Calculations on SrCeCuSe4 in P21/m, no. 11 with r2SCAN+rVV10 yield a max. atomic-sphere spin moment ms of 0.63 Bohr magnetons.